- Tutton's salt Rb2Fe(SO4)2·6H2O: r2SCAN+U G-modulus 9.6 GPa, Young modulus 25.7 GPa, Poisson coefficient 0.34, mass density 2.54 g/cm^3, B 25.8 GPa, elastic anisotropy (universal index) 0.72; vs lab value: density = 2.516 g/cm³
- CrBeCe3S7 [P63, no. 173]: r²SCAN ∂E_g/∂p -67.4 meV/GPa, computed slope of E_g versus the natural logarithm of volume 3.59 eV, computed direct-gap volume deformation potential a_V 3.46 eV, normalized volume derivative of the magnetic moment, (V/M)(dM/dV) 0.31, B 53.3 GPa
- Sr2K4SiP4 [Cc, no. 9]: r2SCAN+rVV10 average QTAIM charge of K 0.73 e, average QTAIM charge of Sr 1.42 e, average QTAIM charge of Si 1.70 e, average QTAIM charge of P -1.86 e
- BiRh4La [F-43m, no. 216]: r²SCAN colour parameter L* 84, a* value 0.00, color parameter b* 11, C* 11